Calculated properties

When Cd11Zn4AlPTe15 (space group Cm) is calculated with HSEsol, the E_f is -0.53 eV/atom.
We ran r2SCAN meta-GGA on MnAg₅In₂ (space group #25) and found that its E_f is -0.04 eV/atom.
When La₂ScAlO₆ (space group #14) is calculated with r2SCAN meta-GGA, the E_f is -3.71 eV/atom.
We ran r2SCAN meta-GGA on TiW₃C₄ (space group #166) and found that its E_f is -0.33 eV/atom.